Simulation summary

Crystal; System; Theory; Remark; Result
clean (110) facet of Mo; "reaction SiH2(NEt2)2 → C8H21N2Si* + H* (by C-H scission; SiH2(NEt2)2 = bis(diethylamino)silane) at a full inhibitor layer of (dimethylamino)trimethylsilane (bound by SiMe3(NMe2) → SiC5H14N* + ½ H2; 2.0 per nm²), 1.54 nm² supercell"; r2SCAN+rVV10; the inhibitors move aside, over an unknown barrier; "reacting C···H separation at the transition state 1.52 angstrom; reacting H···Mo separation at the transition state 1.82 angstrom; reacting C···Mo separation at the transition state 2.40 angstrom"
clean (0001) facet of Ru; "reaction HfCp(OMe)3 → C8H13HfO3* + H* (by C-H scission; HfCp(OMe)3 = (cyclopentadienyl)trimethoxohafnium) at a full inhibitor layer of (dimethylamino)trimethylsilane (bound by SiMe3(NMe2) → SiC5H14N* + ½ H2; 1.9 per nm²), 1.57 nm² supercell"; r2SCAN+rVV10; the inhibitors move aside, over an unknown barrier; "reacting C···H separation at the transition state 1.49 angstrom; reacting H···Ru separation at the transition state 1.63 angstrom; reacting C···Ru separation at the transition state 2.28 angstrom"
TiN(100) (clean surface); "reaction RuCp2 → C10H9Ru* + H* (by C-H scission, on the surface's metal atoms; RuCp2 = bis(cyclopentadienyl)ruthenium) at a full inhibitor layer of bis(dimethylamino)dimethylsilane (bound by SiMe2(NMe2)2 → SiC4H12N* + C2H6N*; 1.1 per nm²), less one molecule per cell,, 1.78 nm² supercell"; r2SCAN+rVV10; an unconfirmed saddle; "reacting C···H separation at the transition state 1.50 angstrom; reacting H···Ti separation at the transition state 1.97 angstrom; reacting C···Ti separation at the transition state 2.32 angstrom"
clean (110) facet of W; "reaction MoO2(acac)2 → C10H13MoO6* + H* (by C-H scission; MoO2(acac)2 = bis(acetylacetonato)dioxomolybdenum) at a full inhibitor layer of aniline (bound by aniline → C6H6N* + ½ H2; 2.0 per nm²), 1.48 nm² supercell"; r2SCAN+rVV10; -; "reacting C···H separation at the transition state 1.73 angstrom; reacting H···W separation at the transition state 2.11 angstrom; reacting C···W separation at the transition state 3.58 angstrom"
clean (111) facet of Cu; "reaction Hf(NMe2)4 → C8H23HfN4* + H* (by C-H scission; Hf(NMe2)4 = tetrakis(dimethylamido)hafnium) at a full inhibitor layer of 1,2,4-triazole (bound by triazole → C2H2N3* + ½ H2; 5.4 per nm²), 1.48 nm² supercell"; r2SCAN+rVV10; the inhibitors move aside, over an unknown barrier; "reacting C···H separation at the transition state 1.61 angstrom; reacting H···Cu separation at the transition state 1.71 angstrom; reacting C···Cu separation at the transition state 3.26 angstrom"